When InGeTe3 (R-3) (-4.5% biaxial strain in the (0001) plane) is calculated with rev-vdW-DF2, the energy relative to the unstrained structure is 36.90 meV atom⁻¹ and the average in-plane stress (tensile positive) is -4.314 GPa.

We ran MACE-MPA-0 (machine-learned potential) on Ba2PrRuO6 (barium praseodymium ruthenium oxide) (P4/mmm, no. 123) (+3% uniaxial strain along [100]) and found that its energy relative to the unstrained structure is 6.497 meV atom⁻¹ and its σ_uniaxial (tensile > 0) is 4.295 GPa.